First-principles data

According to PET-OMat-S (machine-learned potential), PtCoGe8 (C222) has a lowest optical phonon at the zone centre (negative if imaginary) of 75.16 cm⁻¹.

At the PBEsol level, GaNiIrAl (F-43m) shows a density of states within about 0.2 eV of the Fermi level of 0.526 states/eV per atom and a mean Fermi velocity of 5.565 10⁵ m/s.

According to HSE06+D3(BJ), Ga5InTe3Se3 (Cm) ((001) biaxial strain, ε = -0.5%) has a calculated band gap of 1.68 eV.

According to r2SCAN+D3(BJ), ZrHfI4Cl2 (C2) ((001) biaxial strain, ε = -1%) has a reflectance at 589 nm of 11.12 %, a refractive index at 589 nm of 1.998, an extinction coefficient at 589 nm of 0.065, a refractive index at 193 nm of 2.119 and an extinction coefficient at 193 nm of 0.933.

At the PBEsol+SOC level, PtFeSi (P63/mmc) shows a density of states within about 0.2 eV of the Fermi level of 0.913 states/eV per atom, a largest spin moment on one atom of 2.358 μB and a largest orbital moment on one atom, in size of 0.048 μB.

At the HSE06 level, Ir6CrZr (P4/mmm) (fixed VCrIr6 cell) shows a density of states within about 0.2 eV of the Fermi level of 0.504 states/eV per atom, a spin polarisation near the Fermi level of 13.39 % and a largest spin moment on one atom of 2.607 μB.

According to rVV10, C23H11F5Se2S2 (P-1) has a shear modulus (Hill average) of 4.90 GPa, a Young's modulus (Hill average) of 13.01 GPa and a Poisson's ratio (Hill average) of 0.329.

According to HSE06, CrBaPO6 (P312) (fixed BaMoPO6 cell) has a largest spin moment on one atom of 1.368 μB.

At the optB88-vdW level, ZrNbSTe3 (P3m1) (remark: doubtful: it includes the strain energy of another functional's geometry) shows an energy of formation of -0.82 eV/atom.

At the r2SCAN level, ordered W0.5Mo0.5Pt (Cmmm) shows a density of states within about 0.2 eV of the Fermi level of 0.751 states/eV per atom, a mean Fermi velocity of 4.083 10⁵ m/s, a shear modulus (Hill average) of 153.8 GPa, a Young's modulus (Hill average) of 395.5 GPa, a Poisson's ratio (Hill average) of 0.286 and a longitudinal speed of sound in a polycrystal of 5.304 km/s.

At the MACE-MPA-0+D3(BJ) (machine-learned potential) level, HgZnSSe (P3m1) shows a lowest optical phonon at the zone centre (negative if imaginary) of 31.54 cm⁻¹.

At the HSE06 level, Co2Pt5Zr (I4/mmm) (collinear AFM, moments changing sign from one (110) plane to the next) shows a volume of 15.2 Å³/atom.